Calculated properties

monoclinic Mn₂Cr₃O₁₂ (P2₁/c, #14) by r2SCAN+U -> computed VBM–CBM gap 1.1 eV
Ca20Ge9Si3O44 (P1) by HSE06 -> computed VBM–CBM gap 5.4 eV
Sc2SeS2 (Immm) by HSE06 -> computed VBM–CBM gap 2.1 eV
tetragonal Cd₄ZnTe₅ (I-4, #82) by DD-r2SCANH with spin-orbit coupling -> computed VBM–CBM gap 1.7 eV; vs measured: Cd0.8Zn0.2Te (alloy, F-43m): optical gap 1.57 eV (300 K, transmission cut-on energy, optical transmission)
tetragonal Ga₈SnGeSb₄Te₂ (P-42m, #111) by HSE06 -> computed VBM–CBM gap 0.8 eV
Co14Pd (P42/mnm) by r2SCAN -> computed VBM–CBM gap 0.0 eV
orthorhombic praseodymium gallate (Pnma, #62) by HSE06 (remark: 4f levels left out) -> computed VBM–CBM gap 5.7 eV
triclinic MgP₄O₆Cl₁₀ (P-1, #2) by HSE06 -> computed VBM–CBM gap 5.5 eV